First-principles data

Within DFT-r2SCAN, a (0001)-oriented surface of ZnO [P6₃mc, No. 186] (wurtzite structure, 20.9 Å slab, with a stepped cut in a cell of 6.48 × 6.48 Å at 60°, on one of the slab's two faces, for the Zn atom 1.24 Å below the outermost atom) (remark: may depend on the slab's thickness) is found to have a q_Bader of 1.31 e and a closest Zn-O contact of 2.022 Å.